First-principles data

MACE-MPA-0 (machine-learned potential) predicts that Ca4FeNi2C5 (space group C2/m) (-1.5% biaxial strain in the (001) plane) (remark: not the ground state) has a volume per atom of 15.6 A^3/atom.